r²SCAN predicts that O at a vacancy trap on the B sublattice of hafnium diboride (P6/mmm) (O in 1-fold B coordination) (remark: not checked against measurements) has a binding energy of interstitial oxygen to the vacancy excluding ZPE (positive for attraction) of 2.92 eV and an interstitial O–vacancy binding energy including zero-point energy (positive = attractive) of 2.96 eV. RPBE on rescaled r2SCAN geometries predicts that O trapped at a vacancy of Ta in Ta4N5 (I4/m) (O next to 3 Ta and 1 N, host N displaced off the lattice sites) (remark: not checked against measurements) has a binding energy of interstitial oxygen to the vacancy excluding ZPE (positive for attraction) of 0.91 eV and a trapping energy of interstitial oxygen at the vacancy (positive if trapping is favourable, including r2SCAN zero-point energy) of 0.95 eV. RPBE on rescaled r2SCAN geometries gives O at a vacancy trap on the Si sublattice of nickel disilicide (Fm-3m) (O coordinated by 1 Si and 2 Ni) (remark: not checked against measurements) a binding energy of interstitial oxygen to the vacancy excluding ZPE (positive for attraction) of 0.44 eV and a trapping energy of interstitial oxygen at the vacancy (positive if trapping is favourable, including r2SCAN zero-point energy) of 0.47 eV.